formula & space group & theory & remark & highest optical phonon frequency at Γ [1/cm] \\
\hline
Ba2Ag2SeTeH2 & P4mm & HSE06 & without LO-TO splitting & 805 \\
hexagonal C2 Cu1 Ge1 Hf4 & #187 & PBEsol & without LO-TO splitting & 581 \\